Calculated properties

When a (0001)-oriented surface of YF₃ (yttrium fluoride) (space group P-3c1, trigonal) (6.9 Å film) is calculated with AM05, the computed minimum direct band gap is 7.332 eV.